Simulation summary

HoNiGe2 (Cmcm) by r2SCAN => elongation of the crystal's equilibrium form 1.23, flatness of the equilibrium crystal shape 1.05, Wulff area fraction of the main facet family 52 %, weighted surface energy of the Wulff shape 1.14 J/m², formation energy ΔEf for a 5 nm crystallite -0.580 eV atom⁻¹, equilibrium morphology sphericity 0.94